Simulation summary

| formula | space group | case | method | remark | result | lab value |
|---|---|---|---|---|---|---|
| LiSb3O8 | P2_1/c | Mg_Li center, 1 in 4 | r²SCAN | - | energy of substitution -1.4 eV | - |
| MgYAl | - | (10-10)-oriented slab, about 9 Å thick, with Lu for the outermost Y | PBEsol | - | near-Fermi-level density of states (DOS, window half-width ≈ 0.2 eV) 1.096 states/eV per atom | - |
| Ti5VRh6 (001) surface | Immm | 18.1 Å film | PET-OMAD-S (machine-learned potential) | - | surface energy per unit area 2.2 J m-2 | - |
| Cr3Si4 (110) surface | I4/mmm | 6.4 Å film | r2SCAN+rVV10 | - | electron work function 4.6 eV | - |
| rock-salt InAs | Fm-3m | (110) surface, 4.0 Å film | r2SCAN+SOC | - | surface energy per unit area 0.5 J m-2 | InAs (F-43m): surface energy 0.43 J/m² (single crystal, (110) face, indentation) |
| ZnGa5O8 | I-4m2 | neutral Zn-on-Ga antisite (4-fold site), 28-atom cell | r²SCAN | - | near-Fermi-level density of states (DOS, window half-width ≈ 0.4 eV) 0.042 states/eV per atom | - |
| Nb3WSe8 | - | neutral Nb vacancy (site 1 of 3) in a sheet, 36-atom cell | r²SCAN | - | near-Fermi-level density of states (DOS, window half-width ≈ 0.4 eV) 0.504 states/eV per atom | - |
| ordered Ba0.5Sr0.5Al2Ge2 | Cmmm | - | optB88-vdW | doubtful: it relaxed to a cell whose proportions differ from the given one's by over 8% | enthalpy of formation -0.4 eV per atom | - |
| ZrS | P4/nmm | Sc_Zr center, 1 in 16 | r²SCAN | - | lattice parameter a 3.603 Å; cell parameter along the c axis 5.542 Å; avg. dopant–NN distance (6 neighbors) 2.639 Å; relative change in volume per atom -0.005 % | - |
| auricupride (AuCu3) | - | Ga_Au center, 1 in 8 | PBEsol | - | near-Fermi-level density of states (DOS, window half-width ≈ 0.4 eV) 0.309 states/eV per atom | - |
| Y3Au2Al | P4/mmm | B_i^{×} center, 24-atom cell | r²SCAN | - | near-Fermi-level density of states (DOS, window half-width ≈ 0.4 eV) 0.525 states/eV per atom | - |
| Au3Cu (11-20) surface | R-3m | 7.1 Å film | r²SCAN | - | average distance from each atom to its closest neighbor 2.647 Å; distance between the top and bottom atomic planes of the slab 5.669 Å; shortest interatomic distance 2.530 Å | - |
| CdGa2Se2Te2 | P1 | Pb_Ga center (site 1 of 2), 10% Pb | PBEsol | - | calculated largest energy gap near the Fermi level 0.685 eV; calculated energy separation between the highest filled and lowest empty states 0.029 eV | - |
| ZrNbSe2Te2 | P2/m | neutral Se vacancy, 24-atom cell, from the pure elements | rVV10 | - | E_form 2.0 eV | - |
| V2MoRu3 | P4/mmm | (110) surface, 8.2 Å film | PBEsol | - | near-Fermi-level density of states (DOS, window half-width ≈ 0.2 eV) 1.055 states/eV per atom | - |
| CaMnCl6 | C2 | atomically thin sheet, 2 layers | HISS | - | net spin moment 0.4 μB/atom | - |
| ZrS3 | P2_1/m | atomically thin sheet, 2 layers | HISS | - | calculated E_g 2.4 eV | bulk ZrS3 (ZrSe3 type, P21/m): optical gap 2.08 eV (single crystal, indirect exciton gap, E perpendicular to b, optical absorption) |
| Hf2TiS2Se4 | P3m1 | S_Se^{×} center (site 1 of 4), 36-atom cell, from the pure elements | LDA | doubtful: it includes the strain energy of another functional's geometry | E_form -0.5 eV | - |
| Y6Rh5Pd | Cmmm | - | PET-OMat-S (machine-learned potential) | - | enthalpy of formation -0.8 eV per atom | - |
| Ru2Pt5AgAl7 | Cm | neutral Pt vacancy (site 5 of 5), 45-atom cell, from the pure elements | HSE06 | doubtful: it includes the strain energy of another functional's geometry | E_form 2.4 eV | - |
| Pb3STe2 | C2/m | - | PBEsol | - | lattice parameter a 7.666 Å; lattice constant b 4.426 Å; cell parameter along the c axis 10.83 Å; ρ_calc 8.214 g cm⁻³; average distance from each atom to its closest neighbor 3.094 Å; avg. distance from Te to its 6 NNs 3.203 Å | - |
| Sc2MnFeCGe2 (010) surface | Cm | 9.2 Å film | PBEsol | - | surface energy per unit area 2.2 J m-2 | - |
| Fe2CoPt2Ni (110) surface | P4mm | 3.7 Å film | r²SCAN | - | average distance from each atom to its closest neighbor 2.482 Å; distance between the top and bottom atomic planes of the slab 2.071 Å; shortest interatomic distance 2.365 Å | - |
| Ti6CO2 | Pnnm | - | r2SCAN+D3(BJ)-ATM | doubtful: it includes the strain energy of another functional's geometry | enthalpy of formation -1.6 eV per atom | - |